Computed values

r²SCAN gives an excess Co atom in non-crystalline Hf₂Si₂O₅N₂ (Fermi level at mid-gap) (remark: not checked against measurements; a learned potential made the glass) a most stable charge state of 2 e.
PBEsol on r2SCAN geometries gives an excess Ir atom in non-crystalline GeSe (Fermi level at mid-gap) (remark: not checked against measurements; a learned potential made the glass) a most stable charge state of 1 e.
DD-PBE0 on r2SCAN geometries gives an excess Zn atom in non-crystalline Ta₃N₅ (Fermi level at mid-gap) (remark: not checked against measurements; a learned potential made the glass) a most stable charge state of 2 e.
HSE06 on r2SCAN geometries predicts that Cd_Ga substitutional defect at a 30° Shockley partial with Ga core in gallium arsenide in F4̄3m (Burgers vector 1/6⟨112⟩, line along ⟨110⟩, glide plane (111), core structure: glide set, with its core atoms paired along the line, one defect per 16.0 Å of line) (remark: not checked against measurements) has a most stable charge state (at the core, Fermi level at mid-gap) of 1 e and a most stable charge state (in the bulk, Fermi level at mid-gap) of -1 e.
r2SCAN+rVV10 on r2SCAN geometries gives an excess Ir atom in non-crystalline Y₂Si₂O₇ (Fermi level at mid-gap) (remark: not checked against measurements; a learned potential made the glass) a most stable charge state of 1 e.
r²SCAN gives an excess Ir atom in non-crystalline InGaZnO₄ (Fermi level at mid-gap) (remark: not checked against measurements; a learned potential made the glass; charge or spin leaves the guest in some cells) a most stable charge state of 3 e.
PBEsol on r2SCAN geometries predicts that an excess Mo atom in non-crystalline TeO₂ (Fermi level at mid-gap) (remark: not checked against measurements; a learned potential made the glass; no lower charge was tried) has a most stable charge state of 0.00 e.
HSE06 on r2SCAN geometries predicts that interstitial Be at the Frank partial of interstitial type in Si in Fd-3m (Burgers vector 1/3⟨111⟩, line along ⟨110⟩, fault plane (111), core structure: 5/7 ring, with every atom fourfold, one defect per 15.4 Å of line) (remark: not checked against measurements) has a most stable charge state (at the core, Fermi level at mid-gap) of 0.00 e, a most stable charge state (in the bulk, Fermi level at mid-gap) of 1 e, a transition level above the bulk valence band (+2/0, at the core) of 0.33 eV, a transition level above the bulk valence band (+2/+1, in the bulk) of 0.42 eV and a transition level above the bulk valence band (+1/0, in the bulk) of 0.89 eV.